Computed values

## bilayer of GaSe-type Ga2SSe (Se-Ga-Ga-S from the bottom) on GaS sliding from AbbA BaaB to AbbA CbbC stacking, bottom-up stacking notation, uppercase anions, strained into a commensurate 1×1 cell
LDA results
remark: not checked against measurements
peak interlayer shear stress (out of AbbA BaaB stacking): 290 MPa